Crystal, Space group, Case, Method, Remark, Result
monoclinic Ag2Al2Se3S, C2, -, r²SCAN, -, static dielectric constant 8.3
rhombohedral CrP2S6, R3, 600 K, r2SCAN+rVV10, "metallic, and in good metals electrons carry most of the heat; the lattice part leaves out scattering by electrons, so may be too high", lattice thermal conductivity within one 100 nm grain (a) 3.9 W/(m K); lattice thermal conductivity within one 100 nm grain (b) 3.9 W/(m K); lattice thermal conductivity within one 100 nm grain (c) 0.66 W/(m K)
cubic SrCaAuAs, F-43m, -, r2SCAN+rVV10, -, rms displacement along one axis at 298 K (Sr) 0.107 Å; rms displacement along one axis at 298 K (Ca) 0.113 Å; rms displacement along one axis at 298 K (Au) 0.142 Å; rms displacement along one axis at 298 K (As) 0.105 Å
CsCuO2, Cmcm, at 300 K, r²SCAN, -, cubic forces at classical thermal displacements percent of harmonic 17; four phonon percent of heat carrying phonons scattering 18; tunnelling percent of conductivity 6
orthorhombic CrUSe3, Pnma, -, r²SCAN, -, rms displacement along one axis at 0 K (Cr) 0.046 Å; rms displacement along one axis at 0 K (U) 0.034 Å; rms displacement along one axis at 0 K (Se) 0.043 Å
rhombohedral NaDyS2, R-3m, 300 K, r²SCAN, -, median speed (heat carriers along the worst direction) 2.0 km/s; median lifetime (heat carriers along the worst direction) 34 ps
LaRh2Ge2, I4/mmm, -, r²SCAN, -, highest phonon energy 31 meV
anorpiment (arsenic(III) sulfide), -, holes in the valence band, r2SCAN + spin-orbit coupling, -, highest power factor over relaxation time (300 K) 5.6 ×10¹⁰ W/(m K² s); highest power factor over relaxation time (600 K) 12 ×10¹⁰ W/(m K² s); highest power factor over relaxation time (900 K) 16 ×10¹⁰ W/(m K² s)
monoclinic Cs2KRh(CN)6, P21/c, holes in the valence band, HSE06 + spin-orbit coupling, "The holes are so heavy that they may hop rather than move in bands, which the calculation assumes", highest power factor over relaxation time (300 K) 0.83 ×10¹⁰ W/(m K² s); highest power factor over relaxation time (600 K) 0.68 ×10¹⁰ W/(m K² s); highest power factor over relaxation time (900 K) 0.72 ×10¹⁰ W/(m K² s)
orthorhombic Zn2InTaN4, Pmn21, 300 K, r²SCAN, -, frequency below which heat is carried in 100 nm grains (50%) 94 cm-1; frequency below which heat is carried in 100 nm grains (90%) 169 cm-1
beta-gallium selenide, P63/mmc, -, HSE06 + spin-orbit coupling, -, undoped carriers of each sign (900 K) 6.3e+14 per cm³
tetragonal BeZnGe2As4, I-4, -, r²SCAN, -, refractive indices for light polarised (across c) 3.474; refractive indices for light polarised (along c) 3.507